InGaZnO$_4$ (amorphous, quench rate = 270 K/ps), In atom (bonded to 6 O; 3.35 Å from the defect) at interstitial H (charge -1; as a hydroxyl; nearest metals Ga at 2.3 Å, Ga at 2.8 Å, In at 3.3 Å, In at 3.3 Å and In at 3.6 Å) by HSE06 on r2SCAN geometries (remark: such values missed their lab check, which had only other elements; a learned potential made the glass; metals trap two of the electrons, and in HSE06 such forms are almost never as stable as charge +1) -> quadrupole coupling C_Q of ¹¹⁵In -193 MHz